Computed values

Crystal, Space group, Theory, Formation enthalpy [eV atom⁻¹]
HfZrTaSe6, "Cm, #8", HSE06+D3(BJ), -1.29
Al2AgAuO4, "P-6m2, #187", r2SCAN, -2.18